Calculated properties

SrBiSbO6 (P312) was studied in DFT (r2SCAN), where its bulk modulus B0 equals 92 GPa.
Within r2SCAN+rVV10, Cd₂Re₂WTaTi₄ (P4mm, no. 99) is found to have a bulk modulus B0 of 151 GPa.
Within r2SCAN+rVV10, HfInLiS₄ (P4₁22, no. 91) is found to have a bulk modulus B0 of 60 GPa.
Within r2SCAN+D4, Bi2OS2 (Pnma) is found to have a bulk modulus B0 of 30 GPa.
BeSiO₃ (Cc, no. 9) was studied in DFT (r2SCAN), where its bulk modulus B0 equals 97 GPa.
Within DFT (r2SCAN), CoMn₅V₄ (P2/m, no. 10) is found to have a bulk modulus B0 of 117 GPa.
Ta₂B₂C (R3̄m, no. 166) was studied in DFT (r2SCAN), where its bulk modulus B0 equals 328 GPa.
Zr₃Y₆O₁₃Cl₂F₂ (R3̄m, no. 166) was studied in r2SCAN+rVV10, where its bulk modulus B0 equals 85 GPa.
Zn2In2GaAs3Te2 (C2) was studied in r2SCAN+rVV10, where its bulk modulus B0 equals 58 GPa.
Within DFT (PBEsol), Be₄Cu₉Mg₈ (P1, no. 1) is found to have a bulk modulus B0 of 87 GPa.
Within DFT (r2SCAN), TlY2BiO7 (P-1) is found to have a bulk modulus B0 of 147 GPa.
FeTbSi (P4/nmm, no. 129) was studied in DFT (r2SCAN), where its bulk modulus B0 equals 93 GPa.